{"compound": "D03 TaW3", "system": "interstitial sulfur (S_i)", "method": "r2SCAN", "remark": "sensitive to the k-mesh", "binding energy of a single interstitial S atom [eV]": -4.03}
{"compound": "Zr3Zn2O", "space_group": "P4_132, no. 213", "system": "interstitial sulfur (S_i)", "method": "r2SCAN", "remark": "with the framework broken", "binding energy of a single interstitial S atom [eV]": 0.32}
{"compound": "PtB", "space_group": "R-3m, no. 166", "system": "interstitial sulfur (S_i)", "method": "r2SCAN", "remark": "with the framework broken", "binding energy of a single interstitial S atom [eV]": -1.71}
{"compound": "Ba5Ga6O14", "space_group": "Cmc2_1, no. 36", "system": "interstitial sulfur (S_i)", "method": "r2SCAN", "remark": "for that concentration alone", "binding energy of a single interstitial S atom [eV]": -1.34}
{"compound": "211 MAX phase Zr2AlC", "system": "interstitial sulfur (S_i)", "method": "r2SCAN", "remark": "with one Al atom pushed out of its site, with the framework broken", "binding energy of a single interstitial S atom [eV]": 3.01}
{"compound": "YSi3", "space_group": "I4/mmm, no. 139", "system": "interstitial sulfur (S_i)", "method": "r2SCAN", "remark": "with the framework broken", "binding energy of a single interstitial S atom [eV]": 0.00}
{"compound": "Pd9Si2", "space_group": "Pnma, no. 62", "system": "interstitial sulfur (S_i)", "method": "r2SCAN", "binding energy of a single interstitial S atom [eV]": 0.20, "excess volume of the cell with one added S atom over the pristine cell [Å³]": 15.7, "change in total magnetization of the cell upon insertion of one S atom [μB]": 0.00}
{"compound": "SrZnBi2", "space_group": "I4/mmm, no. 139", "system": "interstitial sulfur (S_i)", "method": "r2SCAN+rVV10", "remark": "with the framework broken", "binding energy of a single interstitial S atom [eV]": 0.39}
{"compound": "ordered CdTe0.2Se0.8", "space_group": "P3m1, no. 156", "system": "interstitial sulfur (S_i)", "method": "r2SCAN+rVV10", "binding energy of a single interstitial S atom [eV]": -0.94, "excess volume of the cell with one added S atom over the pristine cell [Å³]": 13.3, "change in total magnetization of the cell upon insertion of one S atom [μB]": 0.00}
{"compound": "ordered Cd0.25Zn0.75Te", "space_group": "P-43m, no. 215", "system": "interstitial sulfur (S_i)", "method": "r2SCAN+rVV10", "binding energy of a single interstitial S atom [eV]": -1.14, "excess volume of the cell with one added S atom over the pristine cell [Å³]": 22.7, "change in total magnetization of the cell upon insertion of one S atom [μB]": 0.00}
{"compound": "ordered Mg0.75Cd0.25Se", "space_group": "P-43m, no. 215", "system": "interstitial sulfur (S_i)", "method": "r2SCAN+rVV10", "binding energy of a single interstitial S atom [eV]": -1.12, "excess volume of the cell with one added S atom over the pristine cell [Å³]": 18.5, "change in total magnetization of the cell upon insertion of one S atom [μB]": 0.00}
{"compound": "Hf2Zr2O", "space_group": "P4/mmm, no. 123", "system": "interstitial sulfur (S_i)", "method": "r2SCAN", "binding energy of a single interstitial S atom [eV]": 2.29, "excess volume of the cell with one added S atom over the pristine cell [Å³]": 14.0, "change in total magnetization of the cell upon insertion of one S atom [μB]": 0.00}
{"compound": "cubic NiP2", "system": "interstitial sulfur (S_i)", "method": "r2SCAN", "remark": "with one P atom pushed out of its site, with the framework broken", "binding energy of a single interstitial S atom [eV]": -2.57}
{"compound": "AlGe", "space_group": "P-1", "system": "interstitial S", "method": "r2SCAN", "binding energy of a single interstitial S atom [eV]": 0.08, "excess volume of the cell with one added S atom over the pristine cell [Å³]": 21.5, "change in total magnetization of the cell upon insertion of one S atom [μB]": 0.00}
{"compound": "Fe6CoSi", "space_group": "P4/mmm, no. 123", "system": "interstitial sulfur (S_i)", "method": "r2SCAN", "binding energy of a single interstitial S atom [eV]": -2.92, "excess volume of the cell with one added S atom over the pristine cell [Å³]": 23.2, "change in total magnetization of the cell upon insertion of one S atom [μB]": 0.09}
{"compound": "ZrNbAl6", "space_group": "P4/mmm, no. 123", "system": "interstitial sulfur (S_i)", "method": "r2SCAN", "remark": "with the framework broken", "binding energy of a single interstitial S atom [eV]": -1.68}
{"compound": "FeCo7", "space_group": "Fm-3m, no. 225", "system": "interstitial sulfur (S_i)", "method": "r2SCAN", "binding energy of a single interstitial S atom [eV]": -2.61, "excess volume of the cell with one added S atom over the pristine cell [Å³]": 15.4, "change in total magnetization of the cell upon insertion of one S atom [μB]": -1.88}
{"compound": "La2Ga6Al", "space_group": "P-3m1, no. 164", "system": "interstitial sulfur (S_i)", "method": "r2SCAN", "binding energy of a single interstitial S atom [eV]": -0.06, "excess volume of the cell with one added S atom over the pristine cell [Å³]": 28.3, "change in total magnetization of the cell upon insertion of one S atom [μB]": 0.00}
{"compound": "Ca2Pt6Ge", "space_group": "C2/m, no. 12", "system": "interstitial sulfur (S_i)", "method": "r2SCAN", "binding energy of a single interstitial S atom [eV]": -0.45, "excess volume of the cell with one added S atom over the pristine cell [Å³]": 21.4, "change in total magnetization of the cell upon insertion of one S atom [μB]": 0.00}
{"compound": "HfTi3N4", "space_group": "Pm-3m", "system": "interstitial S", "method": "r2SCAN", "binding energy of a single interstitial S atom [eV]": -5.81, "excess volume of the cell with one added S atom over the pristine cell [Å³]": 21.3, "change in total magnetization of the cell upon insertion of one S atom [μB]": 0.00}
{"compound": "Ge2SbTe4", "space_group": "C2/m", "system": "interstitial S", "method": "r2SCAN+rVV10", "remark": "with the framework broken", "binding energy of a single interstitial S atom [eV]": -0.28}
{"compound": "Fe5Ga", "space_group": "Cmmm, no. 65", "system": "interstitial sulfur (S_i)", "method": "r2SCAN", "binding energy of a single interstitial S atom [eV]": -1.89, "excess volume of the cell with one added S atom over the pristine cell [Å³]": 17.3, "change in total magnetization of the cell upon insertion of one S atom [μB]": -1.7}
{"compound": "LaNi5Ge3", "space_group": "Cmcm, no. 63", "system": "interstitial sulfur (S_i)", "method": "r2SCAN", "binding energy of a single interstitial S atom [eV]": -0.81, "excess volume of the cell with one added S atom over the pristine cell [Å³]": 18.2, "change in total magnetization of the cell upon insertion of one S atom [μB]": 0.00}
{"compound": "ordered In0.5Ga0.5N", "space_group": "Pmc2_1, no. 26", "system": "interstitial sulfur (S_i)", "method": "r2SCAN", "binding energy of a single interstitial S atom [eV]": -2.99, "excess volume of the cell with one added S atom over the pristine cell [Å³]": 21.1, "change in total magnetization of the cell upon insertion of one S atom [μB]": 0.00}